Computed values

Crystal & Space group & Case & Theory & Result \\
\hline
Sc$_2$Ti$_2$BiSb & I4mm, #107 & - & SevenNet-0 (machine-learned potential) & elastic constant C44 20.76 GPa; Poisson's ratio (Hill average) 0.397; longitudinal speed of sound in a polycrystal 4.032 km/s; transverse speed of sound in a polycrystal 1.665 km/s; elastic Debye temperature 200.6 K \\
MgLaIrGe$_2$ & I$\bar{4}$m2, #119 & uniaxially strained by +1.2% along [001] & HSE06 hybrid DFT & density of states within about 0.2 eV of the Fermi level 0.309 states/eV per atom; energy relative to the unstrained cell 1.381 meV/atom; uniaxial stress, positive in tension 1.811 GPa \\